DFT results

Task: estimate the DFT-r2SCAN result for monoclinic Ba2SrTi3O9 (space group Pm).
Answer: electron effective mass m* 0.77 m_e

Task: estimate the WC result for rhombohedral ZrSn3S8 (space group R-3m) (ε_[0001] = +0.8%, uniaxial).
Answer: electron effective mass m* 0.53 m_e

Task: estimate the MS2 result for cubic perovskite PbSnO3 (space group Pm-3m) (at 9 GPa).
Answer: electron effective mass m* 0.28 m_e

Q: What does DFT (LDA) give for rhombohedral LiPC2O6 (space group R32)?
A: The electron effective mass m* is 2.09 m_e.

Q: What does PBE+D3(BJ) give for zinc-blende AlP ((001) biaxial strain, ε = -0.8%)?
A: The electron effective mass m* is 0.32 m_e.

Task: estimate the DFT-PBE result for tetragonal HfZr2TiO8 (space group P-42m) ((001) biaxial strain, ε = -0.75%) (remark: doubtful).
Answer: electron effective mass m* 2.30 m_e

Task: estimate the DFT-r2SCAN result for La2YAlO6 (space group P4/mmm).
Answer: electron effective mass m* 0.71 m_e

Task: estimate the DFT-PBE result for orthorhombic MgZnO2 (space group Pmmn) (ε_[001] = +1.2%, uniaxial).
Answer: electron effective mass m* 0.25 m_e

Q: What does DFT-r2SCAN give for tetragonal HfSn3O8 (space group I-42m) (at a pressure of 5 GPa)?
A: The electron effective mass m* is 0.26 m_e.

Q: What does DFT-r2SCAN give for CdTeO4 (space group F-43m) (at 1.5 GPa)?
A: The electron effective mass m* is 0.35 m_e.

Task: estimate the DFT-PBEsol result for monoclinic Na3Li3Cl4I2 (space group P2/m).
Answer: electron effective mass m* 0.40 m_e

Q: What does DFT-r2SCAN give for orthorhombic ZnGeCSe (space group I2_12_12_1)?
A: The electron effective mass m* is 0.33 m_e.